Simulation summary

DFT (r2SCAN) run on MgB4C2N2 (Cmce) finished: net magnetic moment = 0.0 μB/atom
r2SCAN+rVV10 run on F4LiMn (P21/c, monoclinic) finished: volume = 11 Å³/atom
r2SCAN+rVV10 run on TcOCl2·2H2O (C2/m, monoclinic) finished: density = 3.00 g/cm³, energy above competing phases = 35 meV/atom, cohesive energy = 3.85 eV/atom
DFT-PBE run on BHfOs (Pnma, orthorhombic) finished: density = 15.60 g/cm³, energy above competing phases = 186 meV/atom, cohesive energy = 7.56 eV/atom, states at Fermi level = 0.20 per eV per atom
DFT (r2SCAN) run on Ca2N2Y (P-3m1, trigonal) finished: net magnetic moment = 0.0 μB/atom
DFT (r2SCAN) run on FePV (Pnma, orthorhombic) finished: shear modulus = 138.3 GPa, Young's modulus = 345 GPa
r2SCANh run on Lu2MgTiO6 (Pmc21) finished: net magnetic moment = 0.0 μB/atom
r2SCAN+rVV10 run on Au2Cl6Re (I4/m, tetragonal) finished: calculated band gap = 0.7 eV
vdW-DF-cx run on CaS2Sn (I41/amd, tetragonal) finished: formation energy = -1.4 eV/atom
DFT-PBE run on matlockite-type ClGdO finished: largest atomic moment = 6.79 μB, magnetisation = 0.00 T, lead of parallel spins over the best other order = -7 meV per magnetic atom
r2SCAN+U run on MnZr2Cl6 (C2/m) finished: largest atomic moment = 4.46 μB, magnetisation = 0.00 T, lead of parallel spins over the best other order = -6 meV per magnetic atom
DFT-PBE run on AuCs3Te (Cmc21, orthorhombic) finished: calculated band gap = 1.4 eV
vdW-DF-cx run on TlLuSe2 (P63/mmc) finished: formation energy = -1.3 eV/atom
DFT (r2SCAN) run on HgNa2Se4 (I-42d, tetragonal) finished: net magnetic moment = 0.0 μB/atom
DFT (r2SCAN) run on CaO2 (Pnnm, orthorhombic) finished: density = 3.22 g/cm³, energy above competing phases = 70 meV/atom, cohesive energy = 4.68 eV/atom; vs experiment: CaO2 (I4/mmm): density = 3.23 g/cm³
DFT-PBE run on AgI4Li3 (Pmn21, orthorhombic) finished: density = 3.87 g/cm³, energy above competing phases = 1 meV/atom, cohesive energy = 2.57 eV/atom
DFT-PBE run on β1-Mg3Nd finished: bulk modulus = 39 GPa
DFT (r2SCAN) run on MnOsAl (P3m1) finished: largest atomic moment = 3.42 μB, magnetisation = 0.00 T, size of the spin polarisation at Fermi level = 0.0 %, lead of parallel spins over the best other order = -110 meV per magnetic atom
r2SCAN+rVV10 run on PbC4F2 (P-1) finished: net magnetic moment = 0.0 μB/atom
r2SCAN+rVV10 run on BBa2Se5Y (P-1, triclinic) finished: net magnetic moment = 0.0 μB/atom
r2SCAN+rVV10 run on C3H4O2Se (P-1, triclinic) finished: lattice energy = 91.4 kJ/mol
r2SCAN+D4 run on AsOBr3 (Pnma) finished: formation energy = -0.5 eV/atom
r2SCAN+U run on MoNaO6Os (P3, trigonal) finished: net magnetic moment = 0.0 μB/atom
DFT (r2SCAN) run on CGeTiV (P63mc, hexagonal) finished: density = 6.10 g/cm³, energy above competing phases = 8 meV/atom, cohesive energy = 5.92 eV/atom, states at Fermi level = 0.43 per eV per atom